## Q³ α-cristobalite SiO₂(101) surface (4.9 SiOH nm⁻²), band of the Hf-O stretch of OH bonded to Hf (mixed with the antisymmetric Hf-O stretch of O bonded to two Hf; one mode per cell) at the reacting site after the step Hf-O-H* + HfCl4 → Hf-O-HfCl3* + HCl (earlier: HfCl4 binds at O-H and loses Cl as HCl, then H2O replaces the grafted group's Cl with OH, releasing HCl (three times)), 1.6 nm² surface cell
rev-vdW-DF2 results
remark: the product may have lower forms
bond length averaged over the stretching bonds: 1.971 angstrom